Calculated properties

When Pb on Si's site in alpha-quartz SiO2 (P3221) (charge -1, spin 1/2, about C1 symmetry, nucleus: Pb with 4 O at 2.10 to 2.18 Å, part of the defect and with the most spin) is calculated with HSE06 hybrid DFT (remark: the isotropic part lacks core polarization), the principal ²⁰⁷Pb hyperfine value, smallest in magnitude is 32816 MHz, the ²⁰⁷Pb hyperfine tensor eigenvalue intermediate in absolute value is 32906 MHz and the ²⁰⁷Pb hyperfine tensor eigenvalue largest in absolute value is 33073 MHz.